Simulation summary

With r²SCAN+rVV10, we obtain for Na3In2AlTe6 (I-42d, no. 122) a magnetic moment of 0.0 μB per atom.
With r²SCAN+rVV10, we obtain for Ge15As8Te3Br (Pm-3n, no. 223) a magnetic moment of 0.0 μB per atom.
With r²SCAN+rVV10, we obtain for RbGeI2Cl (Cm, no. 8) a magnetic moment of 0.0 μB per atom.
With HSE, we obtain for RbTa3O7(O2) (C2/m, no. 12) a magnetic moment of 0.0 μB per atom.